According to HSE06, on optB86b-vdW's cells, ScInTe3 in P3m1 has a HSE06 band gap change under 1% in-plane tensile strain of 110 meV.

At the HSE06+D3 level, ZnSiBi2 in I-42d shows a magnetic moment of 0.0 μ_B/atom.

According to r2SCAN, MnFe$_3$Al$_4$ in P4/mmm (remark: not an altermagnet) has a current spin polarization along the optimal direction of 0.00 %, a maximum altermagnetic spin splitting of 0.00 eV and a mean altermagnetic band splitting of 0.000 eV.

At the r2SCAN level, Mn$_5$Ga$_8$ in R3m shows a density of 6.97 g/cm3, an energy above the lowest-energy combination of other phases of 112 meV atom⁻¹, a cohesive energy of 3.08 eV per atom and a N(E$_F$) of 0.37 per eV per atom.

According to r2SCAN+rVV10, Ni2ZnGe in Fm-3m has an enthalpy of formation of -0.2 eV per atom.

According to PBEsol+DMFT at 600 K with U = 4.5 eV and a fixed double counting, paramagnetic, NiPd7 in Fm-3m (u: 4.5, double counting: fixed, bands: pbesol, kelvin: 600) has a DMFT spectral gap in the paramagnetic state of 0.0 eV, a ratio of the DMFT effective mass to the band mass of 1.43, a Sommerfeld coefficient γ per formula unit from DMFT of 63.0 mJ/(mol K²), a maximum single-axis long-lived local moment of the paramagnetic phase from DMFT of 0.68 μB and a maximum DMFT instantaneous local moment √⟨m_z²⟩ of 1.12 μB.

At the r2SCAN level, TiAu4 in I4/m shows a V/N of 17 Å3/atom.

At the revTPSS level, Ti$_2$NbMo$_2$ in R-3m shows a magnetic moment of 0.0 μ_B/atom.